First-principles data

Formula	Symmetry	System	Method	Remark	Result
InGaZnO4	P2/m	W-Mg pair (WIn–MgZn), an ordered alloy	DFT-r2SCAN	Mg_Zn–W_In(+3) may not be converged	transition level above valence band (+3/+2) 1.24 eV
CdZn4Se4S	Imm2	F-on-S substitution (FS)	r2SCAN with HSE06 band edges	-	zero phonon line (hole capture at charge -1) 1.53 eV; relaxation energy (hole capture at charge -1) 0.61 eV; mean phonon energy (hole capture at charge -1) 18 meV; lower bound on the Huang Rhys factor (hole capture at charge -1) 33.6; classical barrier to nonradiative capture (hole capture at charge -1) 0.35 eV; emission peak if radiative (hole capture at charge -1) 0.92 eV
CuCdAlS3	Cm	-	DFT-r2SCAN	-	energy above hull 28 meV/atom; cohesive energy 3.79 eV/atom; density 4.05 g/cm³
ScMg2Ag	F-43m	(100) surface, ending in half a plane of MgAg over ScMg	DFT-r2SCAN	-	mean surface energy 1.22 J/m²; mean tensile surface stress averaged over directions 1.1 N/m
8H-SiC (10-10) surface	-	outermost layer a half layer of Si2C2, subsurface Si3C3	DFT-r2SCAN	-	outer atoms move out from slab middle (Si) -0.12 Å; outer atoms move out from slab middle (C) -0.80 Å
cubic Y2O3	-	Ge-Ca pair (GeY–CaY)	DFT-r2SCAN	-	metastable transition level above valence band (0/-1) 3.67 eV; metastable transition level above valence band (-1/-2) 2.75 eV
MgHgSn2P4	I-4	Hg vacancy	r2SCAN+rVV10 with HSE06 band edges	further charges may be stable	emission width at 300 K (electron capture at charge +1) 0.31 eV
Zn2OSe (102) surface	I-42d	outermost layer Zn, subsurface Zn2O2Se2, from the bulk band edges	DFT-r2SCAN	-	electron affinity 4.77 eV
SrAs2O6	P-31m	As self-interstitial (As(i))	DFT-HSE06	-	transition level above valence band (+5/+3) 1.74 eV; transition level below conduction band (+5/+3) 3.85 eV; transition level above valence band (+3/+1) 2.71 eV; transition level below conduction band (+3/+1) 2.89 eV; transition level above valence band (+1/0) 4.21 eV; transition level below conduction band (+1/0) 1.38 eV
Mg2Ni3Rh (01-12) surface	R-3m	outermost layer a half layer of Ni, subsurface Mg	DFT-r2SCAN	-	outer atoms move out from slab middle (Ni) -0.12 Å
Cs3Tb2DyS6	C2/m	Cs on the Tb site (CsTb), in the growth that favours it most	r2SCAN+rVV10 with HSE06 band edges	further charges may be stable	formation energy with Fermi level in mid gap 2.25 eV
MgPdPt2O6	Cmmm	Pt vacancy	r2SCAN with HSE06 band edges	-	transition level above valence band (-2/-3) 1.44 eV; transition level below conduction band (-2/-3) 0.73 eV; transition level above valence band (-3/-4) 1.72 eV; transition level below conduction band (-3/-4) 0.45 eV